An interstitial bromine atom (Br_i) in Mo [#229] (competing low-energy geometry, Br–Mo coordination number 8, d(Br–nearest ideal Mo site) = 1.76 Å) was studied in DFT (r2SCAN) (remark: not checked against measurements; the small cell strains the interstitial, raising its energy), where its relative energy (above r2SCAN's most stable site, which has Br next to 5 Mo, host Mo displaced off the lattice sites; without zero-point energy) equals 0.03 eV. Within RPBE on rescaled r²SCAN geometries, an interstitial hydrogen atom (H_i) in W2C [#162] (another low-lying site, H displaces C and occupies its site, adjacent to 6 W (host C off the lattice sites), 0.42 Å from the nearest ideal C site) (remark: not checked against measurements) is found to have a ZPE-uncorrected site energy measured from the r2SCAN-preferred hydrogen site (coordination of 6 W and 2 C) of 0.26 eV. Within DFT (r2SCAN), an interstitial hydrogen atom (H_i) in TiSi2 [#63] (alternative low-energy configuration, H coordinated to 2 Si and 3 Ti, 1.77 Å from the closest Si site of the defect-free lattice) (remark: not checked against measurements) is found to have a ZPE-uncorrected site energy measured from the r2SCAN-preferred hydrogen site (coordination of 2 Si and 2 Ti) of 0.11 eV. An interstitial oxygen atom (O_i) in Mo3Al [#223] (alternative low-energy configuration, O coordinated to 1 Al and 2 Mo, 1.41 Å from the closest Al site of the defect-free lattice) was studied in r²SCAN+rVV10 on rescaled r²SCAN geometries (remark: not checked against measurements), where its ZPE-uncorrected site energy measured from the r2SCAN-preferred oxygen site (coordination of 1 Al and 3 Mo) equals 0.11 eV. An interstitial chlorine atom (Cl_i) in PtAl2 [#225] (another low-energy configuration, Cl with 2 Al and 2 Pt neighbors and 1.57 Å from the closest Al site of the perfect crystal, host Al pushed off-site) was studied in DFT (r2SCAN) (remark: not checked against measurements; a lower, broken-up form of the interstitial isn't counted), where its E − E_ref (no ZPE, ref. = most stable site in r2SCAN, with Cl adjacent to 3 Pt + 4 Al and host Al moved off-lattice) equals 0.14 eV.